Simulation summary

crystal & space group & system & functional & theoretical band gap [eV] \\
\hline
tetragonal Pt₄Ni & #139 & - & HISS & 0.00 \\
monoclinic C₉H₁₀N₂ & #4 & - & HISS & 5.40 \\
orthorhombic Co₆CuAg & #25 & at a pressure of 7.5 GPa & HSE & 0.00 \\
GdScP2 & R-3m & - & r²SCAN & 0.00 \\
monoclinic TiMnO₄ & #14 & (001) in-plane biaxial strain of -2% & PBEsol+DMFT & 2.02 \\
orthorhombic Ca₂VO₄ & #55 & AFM stacking of FM (010) layers & HSE & 3.18 \\
lakargiite (calcium zirconium oxide) & - & - & TASK & 5.25 \\
orthorhombic MgZnAl₄O₈ & #38 & - & HSE & 6.05 \\